First-principles data

Compound; Space group; System; Theory; Remark; D(E) averaged from about 0.4 eV below to about 0.4 eV above EF [states/eV per atom]
Ta2NbN3; Pmm2; neutral N vacancy (VN) (site 2 of 4), supercell of 24 atoms; PBEsol; -; 0.231
Ti6SeS5; P-6m2; Te at the S position (TeS) (site 2 of 3), with 20% tellurium; r2SCAN; doubtful: the average over energy may be far from the value at the Fermi level itself, and can even change the other way; 0.593